Simulation summary

Task: estimate the WC result for a Br_O center (site 2 of 2) in MgSiO3 post-perovskite (space group Cmcm) (1 in every 36 substituted).
Answer: calculated widest gap near the Fermi level 4.186 eV and calculated gap between filled and empty levels 0.000 eV
In experiments on undoped MgSiO3 (enstatite, Pbca), the band gap is 8.8 eV (300 K, normal-incidence specular reflectance).

Task: estimate the DFT-PBEsol result for a neutral As_i center in AgAsO3 (space group R-3) (30 atoms per supercell).
Answer: calculated widest gap near the Fermi level 1.023 eV and calculated gap between filled and empty levels 0.000 eV

Task: estimate the SCAN+rVV10 result for NbGa11Se18 (space group P1).
Answer: calculated widest gap near the Fermi level 0.807 eV and calculated gap between filled and empty levels 0.807 eV

Q: What does r2SCAN0 give for a Hf_Ba center in Ba2LaTaO6 (space group R-3) (x_Hf = 25%)?
A: The calculated widest gap near the Fermi level is 3.930 eV and the calculated gap between filled and empty levels is 2.105 eV.

Task: estimate the DD-r2SCANH result for CaAl2Te4 (space group I422).
Answer: calculated widest gap near the Fermi level 2.402 eV and calculated gap between filled and empty levels 2.402 eV

Task: estimate the Hartree-Fock result for a Si_Sb center in YSbS3 (space group P2_1/m) (1 in every 6 substituted).
Answer: calculated widest gap near the Fermi level 6.743 eV and calculated gap between filled and empty levels 6.743 eV

Q: What does DFT-HSE06 give for CdZn6S7 (space group R3m)?
A: The calculated widest gap near the Fermi level is 2.776 eV and the calculated gap between filled and empty levels is 2.776 eV.

Task: estimate the DFT-HSE06 result for a Pt_In center in pyrochlore-type In2Si2O7 (1 in every 8 substituted).
Answer: calculated widest gap near the Fermi level 2.494 eV, calculated gap between filled and empty levels 2.494 eV, net spin moment of the cell 1 μB and largest spin moment on one atom 0.553 μB